Computed values

trigonal Os2Co3Ge (No. 164), on the lattice of Fe2Co3Ge
functional: PBEsol+DMFT
largest paramagnetic-state d-shell local moment at long times: 0.295 μ_B
largest equal-time local magnetic moment of any d shell: 1.423 μ_B
quasiparticle mass enhancement 1/Z: 1.358

tetragonal HfFeBC (No. 129), +4.5% biaxial strain in the (001) plane
functional: PBEsol+DMFT
remark: not the ground state
largest paramagnetic-state d-shell local moment at long times: 0.882 μ_B
largest equal-time local magnetic moment of any d shell: 1.916 μ_B
quasiparticle mass enhancement 1/Z: 2.107

orthorhombic Cu2Co2In3Sn (No. 25)
functional: PBEsol+DMFT
largest paramagnetic-state d-shell local moment at long times: 0.716 μ_B
largest equal-time local magnetic moment of any d shell: 1.535 μ_B
quasiparticle mass enhancement 1/Z: 2.095

Fe3Co3Pt2 (Fmmm)
functional: PBEsol+DMFT
largest paramagnetic-state d-shell local moment at long times: 2.258 μ_B
largest equal-time local magnetic moment of any d shell: 2.628 μ_B

orthorhombic MoSnTe4 (No. 36)
functional: PBEsol+DMFT
largest paramagnetic-state d-shell local moment at long times: 0.834 μ_B
largest equal-time local magnetic moment of any d shell: 1.911 μ_B

tetragonal Ca2VO4 (No. 139), on the lattice of Sr2VO4
functional: PBEsol+DMFT
largest paramagnetic-state d-shell local moment at long times: 0.714 μ_B
largest equal-time local magnetic moment of any d shell: 1.582 μ_B
quasiparticle mass enhancement 1/Z: 2.213

monoclinic Ru3Ni2Co2 (No. 12)
functional: PBEsol+DMFT
largest paramagnetic-state d-shell local moment at long times: 0.562 μ_B
largest equal-time local magnetic moment of any d shell: 1.592 μ_B
quasiparticle mass enhancement 1/Z: 1.640

V2IrNi2Si4 (P3m1)
functional: PBEsol+DMFT
largest paramagnetic-state d-shell local moment at long times: 0.783 μ_B
largest equal-time local magnetic moment of any d shell: 2.088 μ_B
quasiparticle mass enhancement 1/Z: 1.596

FeMg5Cd (Ama2)
functional: PBEsol+DMFT
remark: not the ground state
largest paramagnetic-state d-shell local moment at long times: 1.521 μ_B
largest equal-time local magnetic moment of any d shell: 2.055 μ_B
quasiparticle mass enhancement 1/Z: 2.557

Nb
functional: PBEsol+DMFT
largest paramagnetic-state d-shell local moment at long times: 0.164 μ_B
largest equal-time local magnetic moment of any d shell: 1.746 μ_B
quasiparticle mass enhancement 1/Z: 1.126

trigonal HfPtVS6 (No. 162)
functional: PBEsol+DMFT
largest paramagnetic-state d-shell local moment at long times: 0.865 μ_B
largest equal-time local magnetic moment of any d shell: 1.898 μ_B
quasiparticle mass enhancement 1/Z: 1.768

hexagonal CoNi2InSb (No. 187), -0.75% uniaxial strain along [1-100]
functional: PBEsol+DMFT
largest paramagnetic-state d-shell local moment at long times: 0.231 μ_B
largest equal-time local magnetic moment of any d shell: 1.347 μ_B
quasiparticle mass enhancement 1/Z: 1.480

tetragonal Ni5GaAs (No. 123), on the lattice of Ni5MgAs
functional: PBEsol+DMFT
largest paramagnetic-state d-shell local moment at long times: 0.061 μ_B
largest equal-time local magnetic moment of any d shell: 1.004 μ_B
quasiparticle mass enhancement 1/Z: 1.399

BaFeS2O8 (P-3m1), -1.5% uniaxial strain along [0001]
functional: PBEsol+DMFT
largest paramagnetic-state d-shell local moment at long times: 3.869 μ_B
largest equal-time local magnetic moment of any d shell: 3.886 μ_B

CrCo3 (I4/mmm), +0.5% biaxial strain in the (001) plane
functional: PBEsol+DMFT
largest paramagnetic-state d-shell local moment at long times: 0.482 μ_B
largest equal-time local magnetic moment of any d shell: 2.071 μ_B
quasiparticle mass enhancement 1/Z: 1.651

orthorhombic Ti3Ga5 (No. 47)
functional: PBEsol+DMFT
largest paramagnetic-state d-shell local moment at long times: 0.266 μ_B
largest equal-time local magnetic moment of any d shell: 1.647 μ_B
quasiparticle mass enhancement 1/Z: 1.201

tetragonal SiPd2 (No. 139), +3.38% shear strain between [100] and [001]
functional: PBEsol+DMFT
largest paramagnetic-state d-shell local moment at long times: 0.000 μ_B
largest equal-time local magnetic moment of any d shell: 0.716 μ_B
quasiparticle mass enhancement 1/Z: 1.020

orthorhombic TaMnIr2 (No. 47), +0.75% biaxial strain in the (001) plane
functional: PBEsol+DMFT
remark: not the ground state
largest paramagnetic-state d-shell local moment at long times: 2.089 μ_B
largest equal-time local magnetic moment of any d shell: 2.720 μ_B

orthorhombic Ca3ZrTiRuO9 (No. 38)
functional: PBEsol+DMFT
largest paramagnetic-state d-shell local moment at long times: 1.443 μ_B
largest equal-time local magnetic moment of any d shell: 1.941 μ_B
quasiparticle mass enhancement 1/Z: 3.460

monoclinic Ti5W3C2N2 (No. 5)
functional: PBEsol+DMFT
largest paramagnetic-state d-shell local moment at long times: 0.128 μ_B
largest equal-time local magnetic moment of any d shell: 1.565 μ_B
quasiparticle mass enhancement 1/Z: 1.140

FeIr8 (I4/mmm), +3% biaxial strain in the (001) plane
functional: PBEsol+DMFT
largest paramagnetic-state d-shell local moment at long times: 1.375 μ_B
largest equal-time local magnetic moment of any d shell: 2.268 μ_B
quasiparticle mass enhancement 1/Z: 1.480

hcp Ni (No. 194), -1.5% uniaxial strain along [0001]
functional: PBEsol+DMFT
largest paramagnetic-state d-shell local moment at long times: 0.324 μ_B
largest equal-time local magnetic moment of any d shell: 1.040 μ_B
quasiparticle mass enhancement 1/Z: 2.242

tetragonal RuAu6Al (No. 123)
functional: PBEsol+DMFT
largest paramagnetic-state d-shell local moment at long times: 0.688 μ_B
largest equal-time local magnetic moment of any d shell: 1.661 μ_B
quasiparticle mass enhancement 1/Z: 1.567

NbW2Pt2Al4 (C222), at 4 GPa
functional: PBEsol+DMFT
largest paramagnetic-state d-shell local moment at long times: 0.164 μ_B
largest equal-time local magnetic moment of any d shell: 1.750 μ_B
quasiparticle mass enhancement 1/Z: 1.032

CsCl-type RuAl
functional: PBEsol+DMFT
largest paramagnetic-state d-shell local moment at long times: 0.128 μ_B
largest equal-time local magnetic moment of any d shell: 1.409 μ_B
quasiparticle mass enhancement 1/Z: 1.203

cubic Mn2CoIn (No. 216)
functional: PBEsol+DMFT
largest paramagnetic-state d-shell local moment at long times: 3.264 μ_B
largest equal-time local magnetic moment of any d shell: 3.487 μ_B

orthorhombic V3Hf4Ga (No. 47)
functional: PBEsol+DMFT
largest paramagnetic-state d-shell local moment at long times: 1.673 μ_B
largest equal-time local magnetic moment of any d shell: 2.404 μ_B

orthorhombic SrVS3 (No. 36)
functional: PBEsol+DMFT
largest paramagnetic-state d-shell local moment at long times: 0.672 μ_B
largest equal-time local magnetic moment of any d shell: 1.831 μ_B
quasiparticle mass enhancement 1/Z: 1.681

orthorhombic CoAgInBi (No. 31), -2.25% uniaxial strain along [100]
functional: PBEsol+DMFT
largest paramagnetic-state d-shell local moment at long times: 0.366 μ_B
largest equal-time local magnetic moment of any d shell: 1.411 μ_B
quasiparticle mass enhancement 1/Z: 1.567

hexagonal TiPt7 (No. 187)
functional: PBEsol+DMFT
largest paramagnetic-state d-shell local moment at long times: 0.086 μ_B
largest equal-time local magnetic moment of any d shell: 1.555 μ_B
quasiparticle mass enhancement 1/Z: 1.009

monoclinic FeMn2Ni (No. 10), on the lattice of FePd2Ni
functional: PBEsol+DMFT
largest paramagnetic-state d-shell local moment at long times: 3.422 μ_B
largest equal-time local magnetic moment of any d shell: 3.610 μ_B

Na2CuTlF6 (Fm-3m)
functional: PBEsol+DMFT
largest paramagnetic-state d-shell local moment at long times: 0.789 μ_B
largest equal-time local magnetic moment of any d shell: 0.989 μ_B